At the r²SCAN with HSE06's shift level, As36Ge14Sb20Te30 glass (remark: a learned potential made the glass; this method failed a lab check: Tauc gap, between like materials) shows a calculated Tauc band gap of 0.562 eV.
According to r²SCAN with HSE06's shift, Si0.71B0.29OxNy glass (N/(N+O) = 0.5) (remark: a learned potential made the glass) has a calculated Tauc band gap of 4.73 eV and an index of refraction at 633 nm of 1.743.
According to r²SCAN with HSE06's shift, amorphous Al50Si50 oxynitride with 48% N (remark: a learned potential made the glass) has a calculated Tauc band gap of 5.13 eV and an index of refraction at 633 nm of 1.821.
At the r²SCAN with HSE06's shift level, Ge27Se35Te38 glass (remark: a learned potential made the glass; this method failed a lab check: Tauc gap, between like materials) shows a calculated Tauc band gap of 0.914 eV.
At the r²SCAN with HSE06's shift level, a-Ta12.8Ti10.6Hf7.8O68.8 (remark: a learned potential made the glass) shows a calculated Tauc band gap of 4.38 eV and an index of refraction at 633 nm of 2.207.
According to r²SCAN with HSE06's shift, As0.5Te0.3Sb0.1Sn0.1 glass (remark: a learned potential made the glass; this method failed a lab check: Tauc gap, between like materials) has a calculated Tauc band gap of 0.463 eV.
According to r²SCAN with HSE06's shift, amorphous Si62Zn22P16 oxide (remark: a learned potential made the glass) has a calculated Tauc band gap of 5.37 eV and an index of refraction at 633 nm of 1.519.
At the r²SCAN with HSE06's shift level, Zr0.62La0.38OxNy glass (N/(N+O) = 0.5) (remark: a learned potential made the glass) shows a calculated Tauc band gap of 3.06 eV and an index of refraction at 633 nm of 2.519.
According to r²SCAN with HSE06's shift, Ge10S13Sb7Te70 glass (remark: a learned potential made the glass; this method failed a lab check: Tauc gap, between like materials) has a calculated Tauc band gap of 0.665 eV.
According to r²SCAN with HSE06's shift, amorphous Ge16Se84 (remark: a learned potential made the glass; this method failed a lab check: Tauc gap, between like materials) has a calculated Tauc band gap of 1.64 eV.
At the r²SCAN with HSE06's shift level, amorphous Zn58Ge22W20 oxide (remark: a learned potential made the glass) shows a calculated Tauc band gap of 4.07 eV and an index of refraction at 633 nm of 1.905.
At the r²SCAN with HSE06's shift level, amorphous Si54Al26Y20 oxynitride with 54% N (remark: a learned potential made the glass) shows a calculated Tauc band gap of 4.44 eV and an index of refraction at 633 nm of 1.932.
According to r²SCAN with HSE06's shift, amorphous Si62Zn22Al16 oxide (remark: a learned potential made the glass) has a calculated Tauc band gap of 4.89 eV and an index of refraction at 633 nm of 1.553.
According to r²SCAN with HSE06's shift, amorphous Ge30S50Te20 (remark: a learned potential made the glass; this method failed a lab check: Tauc gap, between like materials) has a calculated Tauc band gap of 1.32 eV.
At the r²SCAN with HSE06's shift level, Si0.65B0.27Al0.08O1.825 glass (remark: a learned potential made the glass) shows a calculated Tauc band gap of 7.76 eV and an index of refraction at 633 nm of 1.461.
At the r²SCAN with HSE06's shift level, La0.5Bi0.24Hf0.21Pb0.05O1.58 glass (remark: a learned potential made the glass) shows a calculated Tauc band gap of 3.54 eV and an index of refraction at 633 nm of 2.187.
According to r²SCAN with HSE06's shift, Hf0.78Lu0.22O1.89 glass (remark: a learned potential made the glass) has a calculated Tauc band gap of 5.46 eV and an index of refraction at 633 nm of 2.051.
According to r²SCAN with HSE06's shift, S27Sb49Se24 glass (remark: a learned potential made the glass; this method failed a lab check: Tauc gap, between like materials) has a calculated Tauc band gap of 1.16 eV.
According to r²SCAN with HSE06's shift, Ge8Sb30Se62 glass (remark: a learned potential made the glass; this method failed a lab check: Tauc gap, between like materials) has a calculated Tauc band gap of 1.60 eV.
At the r²SCAN with HSE06's shift level, amorphous Bi43Pb37Ba20 oxide (remark: a learned potential made the glass) shows a calculated Tauc band gap of 2.87 eV and an index of refraction at 633 nm of 2.238.
According to r²SCAN with HSE06's shift, amorphous Sb25Ge13Se37Te25 (remark: a learned potential made the glass; this method failed a lab check: Tauc gap, between like materials) has a calculated Tauc band gap of 1.09 eV.
According to r²SCAN with HSE06's shift, Si0.91Al0.09OxNy glass (N/(N+O) = 0.35) (remark: a learned potential made the glass) has a calculated Tauc band gap of 5.49 eV and an index of refraction at 633 nm of 1.711.
At the r²SCAN with HSE06's shift level, As5Sb41Se54 glass (remark: a learned potential made the glass; this method failed a lab check: Tauc gap, between like materials) shows a calculated Tauc band gap of 1.17 eV.
According to r²SCAN with HSE06's shift, amorphous Sb30Ge20In20Se30 (remark: a learned potential made the glass; this method failed a lab check: Tauc gap, between like materials) has a calculated Tauc band gap of 0.258 eV.